{"compound": "CsICl2 (01-12) grown on Cu2O (111)", "method": "r²SCAN+rVV10", "ideal work of separation (W_sep) [J m-2]": 0.618, "shortest interatomic distance across the interface [Å]": 2.14, "interface dipole potential step ΔV [eV]": -0.208}
{"compound": "Pnma BaSi2O5(100) on C2/c Y2SiO5(11-1)", "method": "r²SCAN+rVV10", "ideal work of separation (W_sep) [J m-2]": 1.06, "shortest interatomic distance across the interface [Å]": 2.25, "interface dipole potential step ΔV [eV]": -1.66}
{"compound": "Fe (110)/TaN-terminated ε-TaN-type TaN (11−21) interface", "method": "r²SCAN+rVV10", "separation work [J m-2]": 3.51, "work of adhesion (limited to the metal's work of cohesion) [J m-2]": 3.51, "contact angle [deg]": 76.3, "interfacial spacing d [Å]": 1.99}
{"compound": "cubic La2O3 (110) grown on CuGaS2 (101)", "method": "r²SCAN+rVV10", "ideal work of separation (W_sep) [J m-2]": 1.18, "shortest interatomic distance across the interface [Å]": 1.81, "interface dipole potential step ΔV [eV]": -2.68}
{"compound": "Mg (0001) grown on La2O2Te (101), fit 4", "method": "r²SCAN+rVV10", "remark": "this method failed a lab check: work of separation", "ideal work of separation (W_sep) [J m-2]": 0.670}
{"compound": "Fm-3m Ag(100) on I4/mmm Ba2PbO4(001)", "method": "r²SCAN+rVV10", "remark": "this method failed a lab check: work of separation", "ideal work of separation (W_sep) [J m-2]": 0.704}
{"compound": "Al (111) grown on LaCuOSe (101), fit 2", "method": "r²SCAN+rVV10", "remark": "this method failed a lab check: work of separation", "ideal work of separation (W_sep) [J m-2]": 0.961}
{"compound": "Al (110) grown on BaCu2S2 (101)", "method": "r²SCAN+rVV10", "remark": "this method failed a lab check: work of separation", "ideal work of separation (W_sep) [J m-2]": 1.19}